Computed values

Compound  Symmetry  System  Theory  Remark  Result
Sc2SnSb  R-3m  on the lattice of Sc2SnAs  HSE06  without LO-TO splitting  ω_max(Γ) 296 cm-1
BaIrRh  Imma  -  HSE06  -  softest optical mode frequency at q = 0 (negative if unstable) 23.19 cm-1
Hf3Al2B4  R32  -  PBEsol  -  average volume per atom 12.2 Å^3/atom
BeCdSe2  Cm  -2.25% equibiaxial strain in (010), other strain components zero  PBEsol  doubtful: two programs disagree under PBEsol  ΔE vs. the undeformed cell 11.22 meV per atom
MgAl2SnO6  R3  -  PBEsol  -  average volume per atom 9.8 Å^3/atom
ordered La3Al0.5In0.5C  Fm-3m  -  PBEsol  -  electronic DOS in a window of about ±0.4 eV centered on the Fermi energy 0.807 states/eV per atom; isotropic shear modulus μ (Hill approximation) 35.75 GPa; E_Hill 89.44 GPa; ω_max(Γ) of the simulation cell 387.1 cm-1; isotropic Poisson ratio (VRH) 0.251; aggregate compressional wave velocity VP 4.206 km/s
KCuCl2  I-42d  +1.5% equibiaxial strain in (001)  r2SCAN+D4  -  softest optical mode frequency at q = 0 (negative if unstable) 50.33 cm-1; one-third of the trace of the high-frequency dielectric tensor 3.165; n_avg (long-wavelength limit, mean over directions) 1.779
AlBN2  P-4m2  at 10 GPa  PBEsol  -  average volume per atom 7.8 Å^3/atom
ordered ZrGe0.5Sn0.5O4  I-4  -  N12  -  calculated Eg (direct) 3.826 eV
ordered Ta0.25Nb0.75  Cmcm  -  PBEsol  -  electronic DOS in a window of about ±0.2 eV centered on the Fermi energy 1.431 states/eV per atom; isotropic shear modulus μ (Hill approximation) 43.41 GPa; E_Hill 121.0 GPa; isotropic Poisson ratio (VRH) 0.394; aggregate compressional wave velocity VP 4.774 km/s; S-wave velocity of the polycrystalline material 1.997 km/s
Ba2MgS2I2  I4/mmm  -  PBEsol  -  static dielectric constant 12.1
Ni4Zn3Al  I4/mmm  -  PBEsol  -  average volume per atom 11.5 Å^3/atom
K2LiOCl  P4/mmm  -  PET-MAD-S 1.6 (machine-learned potential)  -  softest optical mode frequency at q = 0 (negative if unstable) 65.22 cm-1; average lattice thermal conductivity at 300 K 4.224 W/mK; basal-plane (⊥ c) lattice thermal conductivity at T = 300 K 1.857 W/mK; c-axis lattice thermal conductivity at 300 K 8.957 W/mK; average κL at 300 K (isotopically pure) 4.346 W/mK
ordered Cd0.25Zn0.75Se0.75Te0.25  Cm  uniaxial strain ∥ [001]: -3%  HSE06  -  softest optical mode frequency at q = 0 (negative if unstable) 35.62 cm-1
CaMgSeS  Amm2  uniaxial strain ∥ [010]: -2.4%  MACE-MPA-0 (machine-learned potential)  -  softest optical mode frequency at q = 0 (negative if unstable) -136.9 cm-1
CuAu-ordered copper indium sulfide  P-4m2  +1% equibiaxial strain in (100)  BEEF-vdW  -  softest optical mode frequency at q = 0 (negative if unstable) 63.19 cm-1